First-principles data

HISS run on AgAuCuVTe4 in P222 (remark: doubtful: the k-points may have missed a band edge, or a crossing of bands) finished: computed band-gap energy = 1.20 eV